GGA-PBEsol predicts that the band of the symmetric C-H stretch of CH2 bonded to C and Ir (one mode per cell) at the reacting site after the step Ru(EtCp)2 → C14H17Ru* + H* (Ru(EtCp)2 dissociates at a C-H bond of an ethyl's CH3) on bare Ir(111) surface (lateral cell size 1.0 nm²) (remark: not checked against measurements; the product may have lower forms) has a per-cell infrared absorption intensity for light polarized normal to the surface of 0.1 km/mol.